| Formula | Space group | Case | Method | Remark | Average electron effective mass [m0] |
|---|---|---|---|---|---|
| Ba2LaTaO6 | R-3 | - | BEEF-vdW | doubtful | 0.96 |
| trigonal ordered Mg0.125Cd0.5Zn0.375S | P3m1 | uniaxial strain ∥ [0001]: -0.8% | GAM | - | 0.21 |